First-principles data

Calculations on the (11$\bar{2}$0) HgAs$_2$ surface [P$\bar{3}$m1] (7.4 Å thick film) with vdW-DF3-opt2 (remark: doubtful: it includes the strain energy of another functional's geometry) yield a surface energy per unit area of 0.4 J m-2. With GGA-PBEsol, we obtain for the (11$\bar{2}$0) GaBP$_2$ surface [P3m1] (7.0 Å thick film) a surface energy per unit area of 0.5 J m-2.